Relaxed structures from a DFT study of an Al vacancy near the interface of pseudomorphic Al0.25Ga0.75N on GaN(0001)

They can include metastable forms and reference structures, such as a clean host or a free molecule. Learned potentials proposed many of the starting structures, and made any amorphous part.

A periodic cell (Al39Ga280N320, charge +1), relaxed in HSE06:
639
Lattice="12.7344 11.0283 0 -12.7344 11.0283 0 0 0 25.7721" pbc="T T T"
N -0.001 1.84 0.715
N -4.779 4.594 0.712
N -1.591 4.594 0.714
N 1.589 4.594 0.715
N 4.776 4.594 0.715
N -6.368 7.352 0.669
N -3.185 7.354 0.713
N -0.001 7.352 0.669
N 3.182 7.355 0.714
N 6.366 7.352 0.669
N -11.142 10.108 0.715
N -7.962 10.109 0.715
N -4.775 10.108 0.714
N -1.595 10.108 0.712
N 1.592 10.108 0.712
N 4.772 10.108 0.712
N 7.96 10.108 0.712
N 11.139 10.108 0.714
N -9.552 12.866 0.671
N -6.369 12.869 0.715
N -3.185 12.866 0.669
N -0.001 12.869 0.712
N 3.182 12.866 0.667
N 6.366 12.869 0.711
N 9.549 12.866 0.669
N -4.778 15.622 0.714
N -1.591 15.622 0.712
N 1.589 15.622 0.712
N 4.776 15.622 0.712
N -3.185 18.383 0.713
N -0.001 18.38 0.669
N 3.182 18.383 0.714
Ga -3.186 3.671 1.335
Ga -0.002 3.676 1.35
Ga 3.182 3.671 1.338
Ga -4.781 6.436 1.335
Ga -1.588 6.437 1.336
Ga 1.586 6.437 1.336
Ga 4.779 6.437 1.336
Ga -9.552 9.19 1.35
Ga -6.368 9.184 1.336
Ga -3.184 9.19 1.349
Ga -0.001 9.185 1.335
Ga 3.182 9.191 1.348
Ga 6.366 9.185 1.335
Ga 9.549 9.19 1.349
Ga -11.139 11.95 1.338
Ga -7.965 11.95 1.338
Ga -4.771 11.95 1.336
Ga -1.597 11.95 1.335
Ga 1.596 11.95 1.335
Ga 4.769 11.95 1.335
Ga 7.962 11.95 1.335
Ga 11.136 11.95 1.336
Ga -3.184 14.699 1.335
Ga -0.001 14.704 1.348
Ga 3.182 14.698 1.335
Ga 6.366 14.704 1.348
Ga -4.781 17.465 1.336
Ga -1.588 17.464 1.335
Ga 1.586 17.463 1.335
Ga 4.779 17.463 1.335
Ga -0.001 20.213 1.336
Ga -6.368 14.705 1.35
N -3.185 3.674 3.292
N -0.001 3.676 3.303
N 3.182 3.674 3.296
N -4.778 6.434 3.292
N -1.591 6.435 3.292
N 1.589 6.435 3.293
N 4.776 6.435 3.294
N -9.552 9.19 3.303
N -6.368 9.188 3.294
N -3.184 9.19 3.3
N -0.001 9.189 3.292
N 3.182 9.191 3.3
N 6.366 9.189 3.292
N 9.549 9.19 3.3
N -11.142 11.949 3.296
N -7.962 11.949 3.296
N -4.775 11.949 3.294
N -1.595 11.948 3.292
N 1.592 11.949 3.292
N 4.772 11.949 3.292
N 7.959 11.948 3.292
N 11.139 11.948 3.293
N -6.368 14.705 3.303
N -3.184 14.702 3.292
N -0.001 14.704 3.3
N 3.182 14.702 3.292
N 6.366 14.704 3.3
N -4.778 17.463 3.292
N -1.591 17.462 3.292
N 1.589 17.462 3.292
N 4.776 17.462 3.292
N -0.001 20.216 3.294
Ga -0.002 1.837 3.928
Ga -4.776 4.596 3.928
Ga -1.595 4.597 3.927
Ga 1.591 4.597 3.928
Ga 4.773 4.597 3.928
Ga -6.368 7.351 3.93
Ga -3.185 7.351 3.928
Ga -0.002 7.353 3.93
Ga 3.182 7.353 3.927
Ga 6.367 7.353 3.931
Ga -11.145 10.109 3.928
Ga -7.959 10.109 3.928
Ga -4.777 10.109 3.927
Ga -1.592 10.11 3.928
Ga 1.59 10.111 3.928
Ga 4.775 10.111 3.928
Ga 7.957 10.11 3.928
Ga 11.141 10.109 3.927
Ga -9.552 12.866 3.933
Ga -6.368 12.865 3.928
Ga -3.184 12.867 3.93
Ga -0.001 12.865 3.927
Ga 3.182 12.866 3.93
Ga 6.365 12.865 3.927
Ga 9.548 12.867 3.93
Ga -4.774 15.625 3.927
Ga -1.593 15.624 3.928
Ga 1.592 15.623 3.927
Ga 4.773 15.623 3.927
Ga -3.185 18.38 3.928
Ga -0.001 18.379 3.93
Ga 3.182 18.378 3.926
N -0.002 1.837 5.887
N -4.777 4.595 5.885
N -1.595 4.597 5.884
N 1.591 4.596 5.887
N 4.774 4.596 5.887
N -6.369 7.351 5.886
N -3.185 7.352 5.885
N -0.002 7.353 5.886
N 3.182 7.354 5.884
N 6.367 7.353 5.887
N -11.145 10.109 5.887
N -7.959 10.109 5.887
N -4.776 10.109 5.885
N -1.593 10.11 5.885
N 1.59 10.11 5.885
N 4.775 10.11 5.885
N 7.957 10.11 5.885
N 11.141 10.109 5.884
N -9.552 12.867 5.892
N -6.368 12.866 5.887
N -3.184 12.867 5.886
N -0.001 12.866 5.885
N 3.182 12.866 5.886
N 6.365 12.866 5.885
N 9.548 12.867 5.886
N -4.774 15.625 5.884
N -1.593 15.623 5.885
N 1.591 15.623 5.885
N 4.774 15.623 5.885
N -3.184 18.38 5.885
N -0.001 18.379 5.886
N 3.182 18.378 5.884
Ga -3.186 3.677 6.518
Ga -0.004 3.678 6.513
Ga 3.182 3.678 6.518
Ga -4.776 6.432 6.519
Ga -1.594 6.434 6.519
Ga 1.59 6.437 6.516
Ga 4.774 6.437 6.516
Ga -9.552 9.186 6.513
Ga -6.366 9.188 6.516
Ga -3.184 9.19 6.519
Ga -0.001 9.192 6.519
Ga 3.182 9.192 6.519
Ga 6.366 9.192 6.519
Ga 9.549 9.19 6.519
Ga -11.145 11.946 6.518
Ga -7.959 11.946 6.518
Ga -4.774 11.946 6.516
Ga -1.591 11.947 6.519
Ga 1.591 11.947 6.519
Ga 4.774 11.947 6.519
Ga 7.956 11.947 6.519
Ga 11.138 11.946 6.516
Ga -6.366 14.706 6.514
Ga -3.184 14.705 6.518
Ga -0.001 14.704 6.519
Ga 3.182 14.704 6.519
Ga 6.365 14.704 6.519
Ga -4.776 17.462 6.519
Ga -1.594 17.46 6.519
Ga 1.591 17.459 6.518
Ga 4.774 17.459 6.518
Ga -0.004 20.217 6.516
N -3.186 3.676 8.476
N -0.006 3.679 8.473
N 3.182 3.678 8.482
N -4.776 6.432 8.476
N -1.594 6.434 8.476
N 1.59 6.438 8.474
N 4.774 6.438 8.474
N -9.552 9.185 8.473
N -6.365 9.188 8.474
N -3.185 9.191 8.479
N -0.002 9.192 8.476
N 3.182 9.191 8.479
N 6.366 9.192 8.476
N 9.549 9.19 8.479
N -11.145 11.947 8.482
N -7.959 11.947 8.482
N -4.773 11.946 8.474
N -1.592 11.947 8.476
N 1.591 11.947 8.476
N 4.774 11.947 8.476
N 7.956 11.947 8.476
N 11.137 11.946 8.474
N -6.364 14.707 8.473
N -3.184 14.705 8.476
N -0.001 14.704 8.478
N 3.182 14.704 8.476
N 6.365 14.704 8.478
N -4.776 17.462 8.476
N -1.594 17.46 8.476
N 1.59 17.46 8.476
N 4.774 17.46 8.476
N -0.005 20.216 8.474
Ga -0.011 1.841 9.097
Ga -4.777 4.595 9.11
Ga -1.599 4.598 9.109
Ga 1.583 4.603 9.097
Ga 4.781 4.603 9.098
Ga -6.368 7.348 9.107
Ga -3.186 7.352 9.111
Ga -0.004 7.356 9.107
Ga 3.182 7.354 9.11
Ga 6.368 7.356 9.107
Ga -11.146 10.099 9.097
Ga -7.958 10.099 9.097
Ga -4.776 10.109 9.11
Ga -1.592 10.111 9.111
Ga 1.589 10.111 9.111
Ga 4.775 10.111 9.111
Ga 7.956 10.111 9.11
Ga 11.141 10.109 9.109
Ga -9.552 12.867 9.095
Ga -6.359 12.869 9.098
Ga -3.181 12.867 9.107
Ga 0 12.865 9.111
Ga 3.182 12.866 9.108
Ga 6.364 12.865 9.111
Ga 9.546 12.867 9.106
Ga -4.771 15.627 9.11
Ga -1.593 15.623 9.11
Ga 1.592 15.622 9.111
Ga 4.773 15.622 9.111
Ga -3.184 18.38 9.111
Ga -0.002 18.377 9.107
Ga 3.182 18.374 9.109
N -0.011 1.843 11.056
N -4.776 4.595 11.069
N -1.599 4.599 11.071
N 1.582 4.602 11.057
N 4.781 4.601 11.057
N -6.369 7.348 11.063
N 3.182 7.349 11.071
N -3.187 7.351 11.07
N -0.004 7.355 11.064
N 6.369 7.355 11.064
N -11.145 10.099 11.056
N -7.959 10.099 11.057
N -4.781 10.111 11.071
N -1.592 10.112 11.069
N 1.588 10.111 11.07
N 4.776 10.111 11.07
N 7.957 10.112 11.069
N 11.145 10.111 11.071
N -9.553 12.866 11.085
N -6.36 12.87 11.057
N -3.182 12.867 11.063
N 0 12.863 11.069
N 3.182 12.866 11.064
N 6.364 12.863 11.069
N 9.546 12.867 11.063
N -4.772 15.627 11.071
N -1.594 15.624 11.069
N 1.593 15.623 11.07
N 4.771 15.623 11.07
N -3.183 18.379 11.07
N -0.001 18.376 11.063
N 3.182 18.374 11.071
Ga 3.182 3.686 11.648
Ga -11.153 11.942 11.645
Ga -7.953 11.942 11.648
Ga -3.189 3.674 11.705
Ga -0.007 3.68 11.688
Ga -4.778 6.431 11.705
Ga -1.594 6.438 11.705
Ga 1.584 6.442 11.701
Ga 4.78 6.441 11.701
Ga -9.552 9.183 11.687
Ga -6.366 9.181 11.701
Ga -3.184 9.191 11.695
Ga -0.002 9.192 11.706
Ga 3.182 9.193 11.695
Ga 6.367 9.192 11.706
Ga 9.548 9.191 11.695
Ga -4.768 11.949 11.701
Ga -1.592 11.949 11.705
Ga 1.593 11.949 11.706
Ga 4.771 11.949 11.706
Ga 7.956 11.949 11.705
Ga 11.132 11.949 11.701
Ga -6.363 14.708 11.688
Ga -3.181 14.702 11.705
Ga 0 14.703 11.695
Ga 3.182 14.7 11.706
Ga 6.365 14.703 11.695
Ga -4.776 17.466 11.705
Ga -1.592 17.46 11.705
Ga 1.588 17.457 11.705
Ga 4.777 17.457 11.705
Ga -0.004 20.209 11.701
N -0.011 3.683 13.645
N 3.181 3.951 13.58
N -9.552 9.177 13.645
N -3.183 9.19 13.645
N 3.182 9.195 13.645
N 9.547 9.19 13.645
N -11.383 11.809 13.576
N -7.723 11.809 13.58
N -6.359 14.711 13.646
N 0 14.703 13.645
N 6.365 14.703 13.645
N -3.188 3.641 13.669
N -4.802 6.444 13.668
N -1.565 6.455 13.669
N 1.55 6.476 13.667
N 4.814 6.475 13.667
N -6.353 9.133 13.667
N -0.004 9.165 13.668
N 6.368 9.164 13.668
N -4.722 11.962 13.667
N -1.616 11.966 13.668
N 1.623 11.965 13.668
N 4.742 11.965 13.668
N 7.98 11.966 13.668
N 11.086 11.962 13.667
N -3.182 14.669 13.669
N 3.182 14.668 13.669
N -4.805 17.483 13.669
N -1.567 17.472 13.668
N 1.559 17.473 13.669
N 4.806 17.473 13.669
N -0.016 20.162 13.667
Ga -0.07 1.874 14.312
Ga -4.782 4.59 14.287
Ga -1.611 4.606 14.288
Ga 1.525 4.64 14.313
Ga 4.838 4.638 14.313
Al -6.361 7.332 14.274
Ga -3.188 7.356 14.287
Al -0.014 7.371 14.273
Ga 3.182 7.365 14.287
Al 6.378 7.37 14.273
Ga -11.148 10.032 14.312
Ga -7.956 10.03 14.313
Ga -4.768 10.104 14.287
Ga -1.595 10.113 14.287
Ga 1.592 10.112 14.286
Ga 4.773 10.112 14.286
Ga 7.959 10.113 14.287
Ga 11.133 10.104 14.287
Ga -6.3 12.901 14.313
Al -3.165 12.869 14.274
Ga 0.005 12.868 14.286
Al 3.182 12.865 14.272
Ga 6.36 12.868 14.286
Al 9.53 12.869 14.273
Ga -4.759 15.634 14.289
Ga -1.588 15.619 14.287
Ga 1.59 15.615 14.287
Ga 4.775 15.615 14.287
Ga -3.182 18.384 14.287
Al -0.008 18.361 14.274
Ga 3.182 18.358 14.288
N -4.808 4.576 16.244
N -1.564 4.579 16.244
N -6.368 7.346 16.169
N -3.187 7.387 16.244
N -0.006 7.357 16.169
N 3.182 7.388 16.244
N 6.371 7.357 16.168
N -4.747 10.092 16.244
N -1.625 10.094 16.243
N 1.62 10.092 16.243
N 4.745 10.092 16.243
N 7.99 10.094 16.243
N 11.112 10.092 16.244
N -3.18 12.868 16.169
N 0.001 12.901 16.243
N 3.182 12.866 16.168
N 6.364 12.901 16.243
N 9.545 12.868 16.168
N -4.806 15.607 16.245
N -1.562 15.604 16.244
N 1.561 15.604 16.243
N 4.804 15.604 16.243
N -3.183 18.416 16.244
N -0.002 18.375 16.168
N 3.182 18.414 16.244
N -0.012 1.878 16.251
N 1.551 4.587 16.252
N 4.814 4.587 16.252
N -11.115 10.08 16.251
N -7.988 10.079 16.252
N -6.356 12.906 16.252
N -9.549 12.868 16.453
Al -3.182 9.189 16.846
Al 3.182 9.196 16.845
Al 9.547 9.19 16.846
Ga 1.599 11.952 16.849
Ga 4.766 11.952 16.849
Al 0 14.703 16.845
Ga 3.182 14.694 16.849
Al 6.365 14.703 16.845
Ga -3.189 3.668 16.852
Al -0.01 3.682 16.861
Ga 3.183 3.736 16.869
Ga -4.782 6.433 16.851
Ga -1.589 6.441 16.852
Ga 1.577 6.458 16.857
Ga 4.787 6.458 16.857
Al -9.552 9.18 16.861
Ga -6.355 9.167 16.857
Ga -0.003 9.188 16.85
Ga 6.367 9.188 16.85
Ga -11.193 11.919 16.867
Ga -7.908 11.918 16.869
Ga -4.75 11.947 16.857
Ga 11.115 11.947 16.857
Ga -1.594 11.952 16.851
Ga 7.959 11.952 16.851
Al -6.36 14.71 16.862
Ga -3.181 14.697 16.852
Ga -4.781 17.469 16.852
Ga -1.588 17.461 16.851
Ga 1.583 17.46 16.852
Ga 4.782 17.46 16.852
Ga -0.014 20.195 16.857
N -0.002 3.677 18.745
N -9.552 9.189 18.745
N -3.185 9.191 18.737
N 3.183 9.191 18.736
N 9.55 9.191 18.736
N -6.367 14.705 18.746
N -0.001 14.704 18.736
N 6.366 14.704 18.736
N -3.185 3.639 18.807
N 3.183 3.651 18.819
N -4.808 6.451 18.806
N -1.561 6.453 18.806
N 1.557 6.455 18.808
N 4.808 6.455 18.808
N -6.366 9.15 18.809
N -0.002 9.154 18.805
N 6.367 9.154 18.805
N -11.12 11.961 18.817
N -7.982 11.96 18.819
N -4.741 11.966 18.809
N -1.624 11.967 18.806
N 1.623 11.966 18.805
N 4.742 11.966 18.805
N 7.99 11.967 18.806
N 11.107 11.966 18.808
N -3.185 14.667 18.807
N 3.182 14.667 18.805
N -4.809 17.481 18.806
N -1.561 17.479 18.806
N 1.558 17.48 18.806
N 4.807 17.48 18.806
N -0.003 20.179 18.808
Ga -0.01 1.849 19.424
Ga -4.785 4.59 19.413
Ga -1.591 4.594 19.418
Ga 1.577 4.599 19.425
Ga 4.788 4.599 19.425
Al -6.367 7.348 19.414
Ga -3.185 7.361 19.414
Al -0.004 7.356 19.414
Ga 3.183 7.365 19.416
Al 6.369 7.356 19.414
Ga -11.139 10.096 19.424
Ga -7.964 10.095 19.425
Ga -4.767 10.104 19.417
Ga -1.599 10.107 19.413
Ga 1.598 10.107 19.412
Ga 4.767 10.107 19.412
Ga 7.965 10.107 19.413
Ga 11.132 10.104 19.417
Al -9.551 12.867 19.409
Ga -6.358 12.877 19.425
Al -3.181 12.867 19.414
Ga 0.001 12.874 19.412
Al 3.182 12.866 19.41
Ga 6.365 12.874 19.412
Al 9.546 12.867 19.414
Ga -4.778 15.623 19.418
Ga -1.584 15.619 19.413
Ga 1.584 15.617 19.412
Ga 4.781 15.617 19.412
Ga -3.184 18.389 19.413
Al -0.002 18.377 19.414
Ga 3.182 18.382 19.417
N -6.368 7.352 21.301
N -0.002 7.353 21.301
N 6.367 7.353 21.301
N -9.552 12.867 21.297
N -3.185 12.867 21.301
N 3.182 12.866 21.298
N 9.55 12.867 21.301
N -0.001 18.38 21.301
N -0.002 1.876 21.375
N -4.809 4.576 21.369
N -1.561 4.577 21.371
N 1.558 4.578 21.375
N 4.808 4.578 21.375
N -3.185 7.39 21.369
N 3.183 7.39 21.37
N -11.112 10.09 21.375
N -7.992 10.09 21.375
N -4.744 10.091 21.371
N -1.626 10.091 21.369
N 1.623 10.091 21.368
N 4.742 10.091 21.368
N 7.99 10.091 21.369
N 11.109 10.091 21.37
N -6.367 12.904 21.375
N -0.001 12.904 21.368
N 6.366 12.904 21.368
N -4.808 15.606 21.372
N -1.56 15.605 21.369
N 1.558 15.605 21.368
N 4.807 15.605 21.368
N -3.184 18.418 21.369
N 3.182 18.417 21.371
Ga -3.186 3.667 21.976
Al -0.003 3.678 21.98
Ga 3.183 3.667 21.978
Ga -4.784 6.437 21.975
Ga -1.586 6.439 21.976
Ga 1.583 6.441 21.978
Ga 4.782 6.441 21.979
Al -9.552 9.188 21.98
Ga -6.366 9.18 21.979
Al -3.184 9.19 21.976
Ga -0.001 9.183 21.974
Al 3.183 9.192 21.975
Ga 6.366 9.183 21.974
Al 9.549 9.19 21.976
Ga -11.136 11.952 21.978
Ga -7.968 11.952 21.978
Ga -4.766 11.951 21.979
Ga -1.599 11.952 21.975
Ga 1.599 11.952 21.973
Ga 4.766 11.952 21.973
Ga 7.964 11.952 21.974
Ga 11.131 11.951 21.979
Al -6.366 14.706 21.981
Ga -3.183 14.696 21.976
Al -0.001 14.704 21.975
Ga 3.182 14.695 21.973
Al 6.366 14.704 21.975
Ga -4.783 17.467 21.976
Ga -1.586 17.465 21.975
Ga 1.583 17.464 21.976
Ga 4.782 17.464 21.976
Ga -0.003 20.208 21.979
N -3.185 3.637 23.93
N 3.182 3.636 23.931
N -0.001 3.676 23.87
N -4.811 6.453 23.93
N -1.559 6.453 23.93
N 1.556 6.453 23.932
N 4.808 6.454 23.932
N -9.552 9.19 23.87
N -6.368 9.151 23.932
N -3.185 9.19 23.868
N -0.001 9.151 23.929
N 3.182 9.191 23.867
N 6.366 9.151 23.929
N 9.55 9.191 23.867
N -11.109 11.967 23.931
N -7.995 11.967 23.931
N -4.742 11.967 23.932
N -1.627 11.967 23.929
N 1.625 11.967 23.928
N 4.74 11.967 23.928
N 7.992 11.967 23.929
N 11.107 11.967 23.932
N -6.368 14.705 23.871
N -3.185 14.665 23.93
N -0.001 14.704 23.866
N 3.182 14.665 23.928
N 6.366 14.704 23.866
N -4.811 17.482 23.93
N -1.559 17.481 23.93
N 1.556 17.481 23.93
N 4.809 17.481 23.93
N -0.001 20.179 23.932
Ga -0.001 1.843 24.535
Ga -4.782 4.593 24.532
Ga -1.589 4.593 24.534
Ga 1.586 4.593 24.535
Ga 4.779 4.593 24.535
Al -6.368 7.352 24.543
Ga -3.185 7.358 24.533
Al -0.002 7.353 24.543
Ga 3.182 7.359 24.534
Al 6.366 7.353 24.543
Ga -11.14 10.107 24.535
Ga -7.964 10.107 24.535
Ga -4.771 10.106 24.535
Ga -1.597 10.107 24.532
Ga 1.595 10.107 24.532
Ga 4.77 10.107 24.532
Ga 7.962 10.107 24.532
Ga 11.136 10.107 24.534
Al -9.552 12.867 24.545
Ga -6.368 12.871 24.535
Al -3.184 12.866 24.543
Ga -0.001 12.871 24.532
Al 3.182 12.866 24.54
Ga 6.366 12.871 24.532
Al 9.549 12.866 24.543
Ga -4.78 15.621 24.534
Ga -1.588 15.621 24.532
Ga 1.586 15.62 24.532
Ga 4.778 15.62 24.532
Ga -3.184 18.386 24.533
Al -0.001 18.38 24.543
Ga 3.182 18.385 24.534
